First-principles data

Formula, System, Theory, Remark, Result
isolated neutral Ge–Hf diatomic system, "CM-frame energies, classical scattering off the repulsive wall of the lowest electronic state found", scalar-relativistic Hartree-Fock, not checked against measurements, σMT(E = 100 eV) 4.64 Å²; σMT(E = 300 eV) 2.93 Å²; σMT(E = 1000 eV) 1.65 Å²; σMT(E = 3000 eV) 0.927 Å²
an isolated pair of neutral Ba and Hf atoms, "lowest electronic state found, classical scattering by the repulsive part of the potential, by centre-of-mass energy", scalar-relativistic PBE0, not checked against measurements, σMT(E = 100 eV) 5.85 Å²; σMT(E = 300 eV) 3.74 Å²; σMT(E = 1000 eV) 2.13 Å²; σMT(E = 3000 eV) 1.20 Å²
isolated neutral Si–Ti diatomic system, "CM-frame energies, classical scattering off the repulsive wall of the lowest electronic state found", scalar-relativistic MP2, "not checked against measurements; less sure, as one determinant describes the pair poorly", σMT(E = 100 eV) 3.15 Å²; σMT(E = 300 eV) 1.83 Å²; σMT(E = 1000 eV) 0.807 Å²; σMT(E = 3000 eV) 0.359 Å²
isolated neutral Ne–Ni diatomic system, "CM-frame energies, classical scattering off the repulsive wall of the lowest electronic state found", scalar-relativistic Hartree-Fock, not checked against measurements, σMT(E = 100 eV) 2.58 Å²; σMT(E = 300 eV) 1.44 Å²; σMT(E = 1000 eV) 0.679 Å²; σMT(E = 3000 eV) 0.315 Å²
an isolated pair of neutral Ni and Ga atoms, "lowest electronic state found, classical scattering by the repulsive part of the potential, by centre-of-mass energy", scalar-relativistic r2SCAN, not checked against measurements, σMT(E = 100 eV) 3.53 Å²; σMT(E = 300 eV) 2.23 Å²; σMT(E = 1000 eV) 1.19 Å²; σMT(E = 3000 eV) 0.602 Å²
isolated neutral Lu–Bi diatomic system, "CM-frame energies, classical scattering off the repulsive wall of the lowest electronic state found", scalar-relativistic r2SCAN, not checked against measurements, σMT(E = 100 eV) 6.01 Å²; σMT(E = 300 eV) 3.89 Å²; σMT(E = 1000 eV) 2.27 Å²; σMT(E = 3000 eV) 1.32 Å²
an isolated pair of neutral Fe and Co atoms, "lowest electronic state found, classical scattering by the repulsive part of the potential, by centre-of-mass energy", scalar-relativistic PBE0, not checked against measurements, σMT(E = 100 eV) 2.96 Å²; σMT(E = 300 eV) 1.87 Å²; σMT(E = 1000 eV) 1.03 Å²; σMT(E = 3000 eV) 0.550 Å²
isolated neutral Ti–Mo diatomic system, "CM-frame energies, classical scattering off the repulsive wall of the lowest electronic state found", scalar-relativistic MP2, "not checked against measurements; far from CCSD(T), as second order isn't enough", σMT(E = 100 eV) 3.58 Å²; σMT(E = 300 eV) 2.35 Å²; σMT(E = 1000 eV) 1.33 Å²; σMT(E = 3000 eV) 0.666 Å²
isolated neutral Zn–Tl diatomic system, "CM-frame energies, classical scattering off the repulsive wall of the lowest electronic state found", scalar-relativistic LDA, not checked against measurements, σMT(E = 100 eV) 4.77 Å²; σMT(E = 300 eV) 3.09 Å²; σMT(E = 1000 eV) 1.73 Å²; σMT(E = 3000 eV) 0.963 Å²
an isolated pair of neutral Se and Hf atoms, "lowest electronic state found, classical scattering by the repulsive part of the potential, by centre-of-mass energy", scalar-relativistic PBE0, not checked against measurements, σMT(E = 100 eV) 4.78 Å²; σMT(E = 300 eV) 3.04 Å²; σMT(E = 1000 eV) 1.70 Å²; σMT(E = 3000 eV) 0.955 Å²
an isolated pair of neutral S and V atoms, "lowest electronic state found, classical scattering by the repulsive part of the potential, by centre-of-mass energy", scalar-relativistic Hartree-Fock, not checked against measurements, σMT(E = 100 eV) 3.21 Å²; σMT(E = 300 eV) 1.89 Å²; σMT(E = 1000 eV) 0.896 Å²; σMT(E = 3000 eV) 0.399 Å²
an isolated pair of neutral Ti and Rh atoms, "lowest electronic state found, classical scattering by the repulsive part of the potential, by centre-of-mass energy", scalar-relativistic r2SCAN, not checked against measurements, σMT(E = 100 eV) 3.62 Å²; σMT(E = 300 eV) 2.36 Å²; σMT(E = 1000 eV) 1.35 Å²; σMT(E = 3000 eV) 0.692 Å²
isolated neutral Si–Rh diatomic system, "CM-frame energies, classical scattering off the repulsive wall of the lowest electronic state found", scalar-relativistic r2SCAN, not checked against measurements, σMT(E = 100 eV) 3.57 Å²; σMT(E = 300 eV) 2.24 Å²; σMT(E = 1000 eV) 1.13 Å²; σMT(E = 3000 eV) 0.545 Å²
isolated neutral Zr–Mo diatomic system, "CM-frame energies, classical scattering off the repulsive wall of the lowest electronic state found", scalar-relativistic LDA, not checked against measurements, σMT(E = 100 eV) 4.39 Å²; σMT(E = 300 eV) 2.97 Å²; σMT(E = 1000 eV) 1.70 Å²; σMT(E = 3000 eV) 0.888 Å²
isolated neutral Ba–Tl diatomic system, "CM-frame energies, classical scattering off the repulsive wall of the lowest electronic state found", scalar-relativistic PBE0, not checked against measurements, σMT(E = 100 eV) 6.32 Å²; σMT(E = 300 eV) 4.05 Å²; σMT(E = 1000 eV) 2.36 Å²; σMT(E = 3000 eV) 1.32 Å²
isolated neutral Mg–Ca diatomic system, "CM-frame energies, classical scattering off the repulsive wall of the lowest electronic state found", scalar-relativistic Hartree-Fock, not checked against measurements, σMT(E = 100 eV) 3.31 Å²; σMT(E = 300 eV) 1.65 Å²; σMT(E = 1000 eV) 0.726 Å²; σMT(E = 3000 eV) 0.306 Å²
isolated neutral Ge–Br diatomic system, "CM-frame energies, classical scattering off the repulsive wall of the lowest electronic state found", scalar-relativistic PBE0, not checked against measurements, σMT(E = 100 eV) 4.09 Å²; σMT(E = 300 eV) 2.50 Å²; σMT(E = 1000 eV) 1.39 Å²; σMT(E = 3000 eV) 0.722 Å²
isolated neutral Sb–Au diatomic system, "CM-frame energies, classical scattering off the repulsive wall of the lowest electronic state found", scalar-relativistic Hartree-Fock, not checked against measurements, σMT(E = 100 eV) 5.85 Å²; σMT(E = 300 eV) 3.88 Å²; σMT(E = 1000 eV) 2.24 Å²; σMT(E = 3000 eV) 1.26 Å²
isolated neutral Br–Ta diatomic system, "CM-frame energies, classical scattering off the repulsive wall of the lowest electronic state found", scalar-relativistic PBE0, not checked against measurements, σMT(E = 100 eV) 4.92 Å²; σMT(E = 300 eV) 3.12 Å²; σMT(E = 1000 eV) 1.74 Å²; σMT(E = 3000 eV) 0.975 Å²
isolated neutral Li–Re diatomic system, "CM-frame energies, classical scattering off the repulsive wall of the lowest electronic state found", scalar-relativistic MP2, not checked against measurements, σMT(E = 100 eV) 2.07 Å²; σMT(E = 300 eV) 1.13 Å²; σMT(E = 1000 eV) 0.518 Å²; σMT(E = 3000 eV) 0.220 Å²
isolated neutral Sc–Ni diatomic system, "CM-frame energies, classical scattering off the repulsive wall of the lowest electronic state found", scalar-relativistic CCSD(T), not checked against measurements, σMT(E = 100 eV) 2.99 Å²; σMT(E = 300 eV) 1.84 Å²; σMT(E = 1000 eV) 1.00 Å²; σMT(E = 3000 eV) 0.508 Å²
isolated neutral Ne–Al diatomic system, "CM-frame energies, classical scattering off the repulsive wall of the lowest electronic state found", scalar-relativistic r2SCAN, not checked against measurements, σMT(E = 100 eV) 2.23 Å²; σMT(E = 300 eV) 1.23 Å²; σMT(E = 1000 eV) 0.492 Å²; σMT(E = 3000 eV) 0.196 Å²
isolated neutral B–Ir diatomic system, "CM-frame energies, classical scattering off the repulsive wall of the lowest electronic state found", scalar-relativistic Hartree-Fock, not checked against measurements, σMT(E = 100 eV) 2.53 Å²; σMT(E = 300 eV) 1.50 Å²; σMT(E = 1000 eV) 0.731 Å²; σMT(E = 3000 eV) 0.334 Å²
an isolated pair of neutral Sc and Re atoms, "lowest electronic state found, classical scattering by the repulsive part of the potential, by centre-of-mass energy", scalar-relativistic ωB97M-V, not checked against measurements, σMT(E = 100 eV) 3.99 Å²; σMT(E = 300 eV) 2.60 Å²; σMT(E = 1000 eV) 1.48 Å²; σMT(E = 3000 eV) 0.789 Å²
isolated neutral Kr–W diatomic system, "CM-frame energies, classical scattering off the repulsive wall of the lowest electronic state found", scalar-relativistic MP2, not checked against measurements, σMT(E = 100 eV) 5.06 Å²; σMT(E = 300 eV) 3.21 Å²; σMT(E = 1000 eV) 1.80 Å²
isolated neutral Al–Cl diatomic system, "CM-frame energies, classical scattering off the repulsive wall of the lowest electronic state found", scalar-relativistic PBE0, not checked against measurements, σMT(E = 100 eV) 3.03 Å²; σMT(E = 300 eV) 1.58 Å²; σMT(E = 1000 eV) 0.717 Å²; σMT(E = 3000 eV) 0.293 Å²
an isolated pair of neutral Se and Cs atoms, "lowest electronic state found, classical scattering by the repulsive part of the potential, by centre-of-mass energy", scalar-relativistic r2SCAN, not checked against measurements, σMT(E = 100 eV) 5.45 Å²; σMT(E = 300 eV) 3.32 Å²; σMT(E = 1000 eV) 1.80 Å²; σMT(E = 3000 eV) 0.938 Å²
isolated neutral Al–Sn diatomic system, "CM-frame energies, classical scattering off the repulsive wall of the lowest electronic state found", scalar-relativistic CCSD(T), not checked against measurements, σMT(E = 100 eV) 3.83 Å²; σMT(E = 300 eV) 2.32 Å²; σMT(E = 1000 eV) 1.18 Å²
isolated neutral B–Cs diatomic system, "CM-frame energies, classical scattering off the repulsive wall of the lowest electronic state found", scalar-relativistic r2SCAN, not checked against measurements, σMT(E = 100 eV) 3.10 Å²; σMT(E = 300 eV) 1.65 Å²
isolated neutral N–Tl diatomic system, "CM-frame energies, classical scattering off the repulsive wall of the lowest electronic state found", scalar-relativistic ωB97M-V, not checked against measurements, σMT(E = 100 eV) 3.05 Å²; σMT(E = 300 eV) 1.84 Å²; σMT(E = 1000 eV) 0.941 Å²; σMT(E = 3000 eV) 0.447 Å²
isolated neutral Rb–Pd diatomic system, "CM-frame energies, classical scattering off the repulsive wall of the lowest electronic state found", scalar-relativistic ωB97M-V, not checked against measurements, σMT(E = 100 eV) 4.66 Å²; σMT(E = 300 eV) 3.03 Å²; σMT(E = 1000 eV) 1.72 Å²; σMT(E = 3000 eV) 0.898 Å²
isolated neutral Na–Cd diatomic system, "CM-frame energies, classical scattering off the repulsive wall of the lowest electronic state found", scalar-relativistic Hartree-Fock, not checked against measurements, σMT(E = 100 eV) 3.62 Å²; σMT(E = 300 eV) 2.12 Å²; σMT(E = 1000 eV) 1.04 Å²; σMT(E = 3000 eV) 0.490 Å²